Li₂InMnSe₄ in P2/m by PET-OMat-S (machine-learned potential) => E_form -0.8 eV per atom
NiCo₂CuSn₄ in C2/m, with the lattice vectors of NiAu₂CuSn₄ by HISS => DOS near EF (about ±0.2 eV) 0.463 states/eV per atom
Cs2Mg2Zn6As3P3 in Fmm2, Fmm2 order with 47% unlike pairs by DFT-PBEsol => E_form -0.4 eV per atom
CsZnP in P-6m2 by PET-MAD-S 1.6 (machine-learned potential) => G_VRH 27.03 GPa, Hill-averaged Young's modulus 65.48 GPa, second-order elastic constant C11 100.0 GPa, second-order elastic constant C12 23.40 GPa, second-order elastic constant C13 9.98 GPa, second-order elastic constant C33 64.60 GPa
Sc3AsS3 in Cm by v2-sregTM => onset energy of strong light absorption (abs. coeff. 10/μm) 2.591 eV, reflectance (589 nm) 26.17 %, refractive index n (λ = 589 nm) 3.085, k at 589 nm 0.162, refractive index n (λ = 193 nm) 1.333, k at 193 nm 1.246
Ba₂CuNi₃P₈ in P4̄m2, uniaxial strain ε = -1.2% along [110] by DFT-PBEsol => DOS near EF (about ±0.4 eV) 0.318 states/eV per atom, energy relative to the unstrained structure 0.909 meV per atom, σ (uniaxial, tension positive) -1.314 GPa
NaLiInGaS₄ in C2 by MACE-MPA-0 (machine-learned potential) => bulk modulus 35 GPa
Hf₅Mn₃ in P4/mmm by DFT-PBEsol => cell volume per atom 17 Å³/atom
Hf₂ZrTiO₈ in Pm by DFT-PBEsol => hole effective mass (harmonic mean over directions) 2.660 m_e
K₂NbVS₄ in P6̄m2 by DFT-PBEsol => G_VRH 50.22 GPa, Hill-averaged Young's modulus 123.7 GPa, second-order elastic constant C11 143.2 GPa, second-order elastic constant C12 48.91 GPa, second-order elastic constant C13 33.73 GPa
Sc₄CoAu₂Ga in R3̄m by DFT-r2SCAN => mass per unit volume 8.007 g cm⁻³, nearest-neighbor distance averaged over all atoms 2.789 Å, unit cell dimension a 4.702 Å, lattice constant c 22.83 Å, average distance from the Au site to its 14 nearest neighbors 3.065 Å
SbNO in Cc by MACE-MPA-0 (machine-learned potential) => bulk modulus 30 GPa
SrMg₅Se₆ in C2/m by PET-OMat-S (machine-learned potential) => lowest zone-center optical phonon frequency (negative if imaginary) 76.35 cm⁻¹
BaCuZn₃ in Pm3̄m, with the lattice vectors of BaPtZn₃ by DFT-PBEsol => ν (Hill average) 0.251, speed of sound (longitudinal, polycrystalline) 3.354 km s⁻¹, vt (polycrystal) 1.933 km s⁻¹, θD^el 224.8 K
ZrSn2S4Se2 in Cm, +2.4% uniaxial strain along [010], other dimensions held by r²SCAN+D3(BJ) => CBM effective mass 0.66 m_e
chalcopyrite ZnSnP2 in I-42d by SG4 => cell volume per atom 22 Å³/atom